compound; space group; system; method; remark; result
MgPt4NiPd3; Fmm2; -; MACE-MPA-0 (machine-learned potential); -; compression modulus 179 GPa
monoclinic FeSeS; P2_1/c, No. 14; (0 1 0) facet, slab thickness = 13.8 Å; r²SCAN+rVV10; -; ionization potential (IP) 5.17 eV
cubic ZnN2O6; Pa-3, No. 205; neutral vacancy on the Zn sublattice (VZn), 36-atom cell, μi = μi(pure element); PBEsol+D3(BJ); doubtful: it includes the strain energy of another functional's geometry; formation energy 5.21 eV
orthorhombic BaTeI; Immm, No. 71; (0 1 0) facet, slab thickness = 16.2 Å; HSE12; -; calculated band gap 2.17 eV